First-principles data

G0W0 from PBEsol predicts that TiAl3-type TaGa3 (start: PBEsol) has an electron lifetime at 2 eV (G0W0 on PBEsol) of 10.2 fs, an electron λ_inel (2 eV, G₀W₀ on PBEsol) of 5.3 nm, a G0W0/PBEsol hot-hole lifetime at 2 eV of 15.0 fs, a hole inelastic mean free path at 2 eV (G0W0 on top of PBEsol) of 7.9 nm and an electron λ_inel (5 eV, G₀W₀ on PBEsol) of 1.6 nm.